Calculated properties

[RPBE] In substituting for Al at the Σ5 (310)[001] symmetric tilt grain boundary in θ-CuAl2, one solute atom per 0.91 nm² (remark: not checked against measurements): Rice-Wang change in work of separation per solute atom, solute left in its as-cleaved position (negative if embrittling) = -0.39 eV
[binary-encounter-Bethe (BEB) theory on G0W0 levels//ωB97X-D3(BJ)] gaseous WPhCl5, name: pentachloro(phenyl)tungsten (remark: not checked against measurements): maximum total EI cross section = 36.5 Å², peak position of the electron-impact ionization cross section = 69 eV
[DFT-PBEsol] Li at the Σ3 (111)[1-10] symmetric tilt grain boundary in bcc Mo, one solute atom per 0.69 nm² (remark: the same calculation in r2SCAN missed its lab check): segregation energy at the most stable site, relative to a substitutional site in bulk Mo (negative = favorable segregation) = -0.43 eV
[r2SCAN-D4/SMD//B3LYP-D4] attack of HF2⁻, accompanied by NH4⁺, that cleaves the Si–Ge bond of SiH3-GeH3 (a molecular model of SiGe) in water, 3 additional explicit water molecules, 1 M preassociated etchant, associative pathway (remark: this method missed its lab check; the change with temperature is unreliable; rough, as its top isn't a saddle; ωB97M-V's barriers for Ge and SiGe are far above those from measured etch rates): log10 of the pseudo-first-order Eyring rate constant per bond in s⁻¹ at 80 °C and 1 mol/L preassociated etchant = -0.7